Simulation summary

Calculations on the gas-phase dissociative electron attachment e⁻ + 4-CF3C6H4NH2 → C7H5F3N (SMILES [NH]c1ccc(C(F)(F)F)cc1) + H⁻ (parent molecule: 4-(trifluoromethyl)aniline) with ωB97M-V//ωB97X-D3(BJ) (remark: not checked against measurements) yield a thermodynamic threshold energy at 0 K of 3.23 eV.
With CCSD(T)//ωB97X-D3(BJ), we obtain for the gas-phase dissociative electron attachment e⁻ + SiMe2I → SiMe2⁻ + I (remark: not checked against measurements) a thermodynamic threshold energy at 0 K of 1.80 eV.
Calculations on the gas-phase dissociative electron attachment e⁻ + TeHPh → TePh⁻ + H with PBE0-D3(BJ)//ωB97X-D3(BJ) (remark: not checked against measurements) yield a thermodynamic threshold energy at 0 K of 0.51 eV.
Calculations on the gas-phase ion-pair formation e⁻ + BMe2(NH3) → BMe(NH3)⁺ + CH3⁻ + e⁻ with ωB97M-V//ωB97X-D3(BJ) (remark: not checked against measurements) yield a thermodynamic threshold energy at 0 K of 9.43 eV.
With r2SCAN-D4//ωB97X-D3(BJ), we obtain for the gas-phase dissociative electron attachment e⁻ + TaClBr → TaBr⁻ + Cl (remark: not checked against measurements; includes a large, rough spin-orbit shift; a ground state's spin is unsure) a thermodynamic threshold energy at 0 K of 4.09 eV.
Calculations on the gas-phase dissociative electron attachment e⁻ + In(EtCp)Me2 → In(EtCp)Me⁻ (rearranged) + CH3 with r2SCAN-D4//ωB97X-D3(BJ) (remark: not checked against measurements) yield a thermodynamic threshold energy at 0 K of 0.56 eV.
With CCSD(T)//ωB97X-D3(BJ), we obtain for electron-impact ion-pair formation from gas-phase Rh(C₂H₄)₂ producing Rh(C₂H₄)⁻ and C₂H₄⁺ (remark: not checked against measurements) a thermodynamic threshold energy at 0 K of 11.37 eV.
With PBE0-D3(BJ)//ωB97X-D3(BJ), we obtain for the CClBr + F⁻ channel of DEA to gaseous CFClBr (remark: not checked against measurements) a thermodynamic threshold energy at 0 K of 1.14 eV.